Computed values

Formula & Space group & Method & Modulus of rigidity [GPa] & Young's modulus [GPa] \\
\hline
intermetallic Ni₂Pd₅ & No. 147 & r²SCAN & 66 & 176 \\
Pd4B & P4122 & r²SCAN & 37 & 103 \\
scandium cobalt silicide (ScCo₁₆Si₁₅) & No. 146 & r²SCAN & 117 & 300 \\
intermetallic Mg₂Ti₃Fe₂ & No. 139 & r²SCAN & 42 & 107 \\
intermetallic NiPt₃ & No. 2 & r²SCAN & 84 & 225 \\
Ni2TiSi2O8 & Pc & r2SCAN+U & 72 & 181 \\
Sr7PbO8 & Fm-3m & r²SCAN & 57 & 142 \\
ZrTaVCo₃Sn₂Bi & No. 8 & r²SCAN & 74 & 191 \\
CuMgZnInTe₄ & No. 82 & r2SCAN+rVV10 & 19 & 51 \\
NaMg23ON7F24 & P4mm & r2SCAN+rVV10 & 90 & 215 \\
rhombohedral BiAlO₃ & No. 161 & r²SCAN & 72 & 183 \\
KLa₂CuMo₄O₁₆ & No. 1 & r²SCAN & 25 & 64 \\
zirconium ruthenium osmium boride (Zr₃RuOs₂B₃) & No. 51 & r²SCAN & 156 & 386 \\
SrY2HfSe6 & C2/m & r2SCAN+rVV10 & 20 & 51 \\
bismuth gallium oxide (Bi₃Ga₅O₁₂) & No. 230 & r2SCAN+rVV10 & 73 & 191 \\
AgSc₁₅O₁₆(SeO₃)₈ & No. 1 & r²SCAN & 51 & 129 \\
LaHf₂TaC₂N₂ & No. 166 & r²SCAN & 165 & 403 \\
hafnium telluride (Hf₇Te₈) & No. 99 & r2SCAN+D4 & 30 & 73 \\
intermetallic Mn₂Ir₃Au₂ & No. 139 & r²SCAN & 78 & 206 \\
Bi(HSeO₃)(SeO₃) & No. 36 & r2SCAN+D4 & 7 & 18 \\
copper scandium zirconium nitride (Cu₄Sc₅Zr₁₀N₂₀) & No. 12 & r²SCAN & 55 & 151 \\
TiRu2OsAl2 & P-3m1 & r²SCAN & 115 & 297 \\
Al2TeO6 & P-31m & r²SCAN & 178 & 431 \\
calcium protactinium nitride (Ca₂PaN₃) & No. 15 & r²SCAN & 80 & 199 \\
BiZn₂O₂(PO₄) & No. 62 & r²SCAN & 42 & 113 \\
cobalt indium tin carbide (Co₆InSnC₂) & No. 225 & r²SCAN & 106 & 270 \\
Sc3SeS & P4/nmm & r2SCAN+D4 & 53 & 131 \\
In₂Se₂S & No. 166 & r2SCAN+rVV10 & 19 & 50 \\
zirconium arsenide (ZrAs₂) & No. 58 & r²SCAN & 71 & 175 \\
LiRh7O12 & R3 & r²SCAN & 83 & 220 \\
magnesium molybdenum oxide (MgMoO₄) & No. 148 & r2SCAN+rVV10 & 33 & 80 \\
SnSi2S6 & Fdd2 & r2SCAN+rVV10 & 14 & 34 \\